Computed values

Crystal; Symmetry; Method; Result
CsAlTe2; C2/c; G0W0 with the Bethe-Salpeter equation (from r2SCAN); "lowest zero-momentum exciton energy EX (G0W0/BSE) 3.17 eV; calculated exciton binding energy included in the optical gap 0.70 eV"
monoclinic InAl2As3; Cc; G0W0 with the Wannier-Mott model (from r2SCAN); lowest zero-momentum exciton energy EX (G0W0/BSE) 2.24 eV
BaPbTi2O6; I4mm; G0W0 with the Bethe-Salpeter equation (from r2SCAN); "lowest zero-momentum exciton energy EX (G0W0/BSE) 3.35 eV; calculated exciton binding energy included in the optical gap 0.45 eV"
monoclinic La4Y2O9; C2/m; G0W0 with the Bethe-Salpeter equation (from r2SCAN); "lowest zero-momentum exciton energy EX (G0W0/BSE) 5.31 eV; calculated exciton binding energy included in the optical gap 0.61 eV"
orthorhombic LiYH4; Pban; G0W0 with the Bethe-Salpeter equation (from r2SCAN); "lowest zero-momentum exciton energy EX (G0W0/BSE) 4.11 eV; calculated exciton binding energy included in the optical gap 0.57 eV"
cubic BaF2; Fm-3m; G0W0 with the Bethe-Salpeter equation (from r2SCAN); "lowest zero-momentum exciton energy EX (G0W0/BSE) 9.27 eV; calculated exciton binding energy included in the optical gap 1.29 eV"
Ca2CdO3; C2/m; G0W0 with the Bethe-Salpeter equation (from r2SCAN); "lowest zero-momentum exciton energy EX (G0W0/BSE) 4.41 eV; calculated exciton binding energy included in the optical gap 0.30 eV"
rhombohedral lanthanum aluminum oxide; -; G0W0 with the Bethe-Salpeter equation (from r2SCAN); "lowest zero-momentum exciton energy EX (G0W0/BSE) 5.85 eV; calculated exciton binding energy included in the optical gap 0.31 eV"